Simulation summary

CdI (P-3m1); r2SCAN+rVV10 shifted to the HSE06 gap; n_o(589 nm) 2.44; refractive index at 589 nm for light polarized along c 2.75
Cu4 Ni3 Zn2 (C2/m); DFT-r2SCAN; E_form -0.07 eV per atom
3R-tantalum carbosulfide; r2SCAN+rVV10; shear modulus G 48.3 GPa; elastic modulus 120 GPa; ν 0.24; ρ_calc 9.12 g/cm3; bulk modulus of elasticity 54.8 GPa; Ranganathan–Ostoja-Starzewski anisotropy index 7.3
Sn2 Sr1 (R-3m); DFT-r2SCAN; interband ε_2 at 0.5 eV 0.44; interband ε_2 at 0.75 eV 2.8; interband ε_2 at 1 eV 3.8; interband ε_2 at 1.25 eV 4.9; interband ε_2 at 1.5 eV 7.5; interband ε_2 at 2 eV 21
La2Pd4CuZn3 (P-4m2); DFT-r2SCAN; CIELAB lightness 78; CIELAB red-green coordinate a* 0.00; CIELAB yellow-blue coordinate b* 4; chroma (C*_ab) 4
Ag1 Br9 Mn2 Rb3 (P-3m1); r2SCAN+U+rVV10; electric field gradient V_zz at Ag -0.07 ×10²¹ V/m²; silver electric field gradient (EFG) asymmetry parameter 0.00; electric field gradient V_zz at Mn 0.09 ×10²¹ V/m²; manganese electric field gradient (EFG) asymmetry parameter 0.00; unsigned quadrupole coupling constant (QCC) of Mn 0.757 MHz; highest Mn NQR frequency 0.227 MHz
Sc3Zn9Ga2 (Immm); DFT-r2SCAN; reflectance trough wavelength 450 nm; dip reflectivity R_dip 49 %
B1 Hf2 Sn1 (P6₃/mmc); DFT-r2SCAN; CIELAB lightness 75; CIELAB red-green coordinate a* 1; CIELAB yellow-blue coordinate b* -1; chroma (C*_ab) 1